r²SCAN predicts that Si_B-V_B in h-boron nitride (at the measured lattice, charge 0, atom: B with 2 N at 1.41 to 1.44 Å and 1 Si at 2.00 Å, 2.0 Å from the defect) has a net Bader charge on B in the ground state of 1.00 e and a change in B Bader charge relative to the perfect crystal of -1.22 e.